{"formula": "bcc niobium", "case": "(001) plane strained biaxially by +1.5%, remaining dimensions unchanged", "xc": "MACE-MPA-0 (machine-learned potential)", "strain energy [meV per atom]": 8.603, "average in-plane stress (σxx + σyy)/2 (tensile > 0) [GPa]": 4.837}
{"formula": "SnSi3", "sg": "P-4m2", "case": "+1.5% biaxial strain in the (001) plane", "xc": "SCAN", "strain energy [meV per atom]": 4.401, "average in-plane stress (σxx + σyy)/2 (tensile > 0) [GPa]": 2.073}
{"formula": "zinc-blende CdTe", "sg": "F-43m", "case": "+0.5% biaxial strain in the (001) plane", "xc": "PBE", "strain energy [meV per atom]": 0.220, "average in-plane stress (σxx + σyy)/2 (tensile > 0) [GPa]": 0.190}
{"formula": "lithium cyanamide", "sg": "I4/mmm", "case": "applied [100]–[001] shear of +1.8%", "xc": "WC", "strain energy [meV per atom]": 0.077, "shear stress τ [GPa]": 0.109}